First-principles data

With DFT-PBEsol, we obtain for the CaMg2AsSb (11-20) surface (space group P3m1) (6.7 Å thin film) an EA of 3.65 eV.
With r2SCAN+rVV10+SOC, we obtain for a 2D slab of 14H-plumbous iodide (space group P3m1) (2-layer slab) an EA of 4.38 eV.
With DFT-HSE06, we obtain for a (10-10) thin film of LiLaAg2P2 (ca. 15 Å thick, in the ordered crystal's own setting, outermost Ag sites occupied by Au) an EA of 3.16 eV.
With EV93, we obtain for the TlSbTeO6 (11-20) surface (space group P312) (10.6 Å thin film) an EA of 4.36 eV.
Calculations on the (010) surface of PbS (space group P21/m) (8.0 Å film) with WC yield an EA of 3.49 eV. Measurements on PbS (Fm-3m) find an electron affinity of 4.6 eV (300 K).
Calculations on the (10-10) surface of Pb3Sn3S2Se4 (space group P-3m1) (7.3 Å film) with DFT-PBEsol yield an EA of 4.25 eV.
Calculations on the SrPtTeO6 (11-20) surface (space group P312) (5.2 Å thin film) with DFT-HSE06 yield an EA of 5.58 eV.
Calculations on a (100) film of BaYb2NiO5 (about 7 Å thick, with Pt for the outermost Ni) with DFT-r2SCAN (remark: doubtful; 4f levels left out) yield an EA of 2.19 eV.
With DFT-r2SCAN, we obtain for the SnGe5 (001) surface (space group P21/m) (slab thickness 10.1 Å, H-passivated) an EA of 4.27 eV.
With DFT (LDA), we obtain for the Cs2TlCl5 (100) surface (space group I4mm) (11.6 Å thin film) an EA of 4.69 eV.
With DFT-HSE06, we obtain for the Ga2Al3P4As (010) surface (space group Imm2) (3.9 Å thin film) an EA of 3.45 eV.
With DFT-PBEsol, we obtain for the (010) surface of Hg2Zn3S5 (space group Imm2) (9.9 Å film) an EA of 4.30 eV.